First-principles data

[B3LYP-D4/C-PCM with 12 explicit outer waters] aqueous-phase [Au(CH₃N₅)(OH)₂(H₂O)]+, square planar, singlet, ligand bound by 1 ring N, protonated at ring N; ligand, in any protonation state: 5-aminotetrazolate: mean Au–N_ring bond distance = 2.041 Å, mean bond length ⟨Au–OH⟩ = 1.972 Å, average Au–OH₂ bond length = 2.041 Å, total number of HBs donated to the outer solvating waters = 5, total number of HBs accepted from the outer solvating waters = 2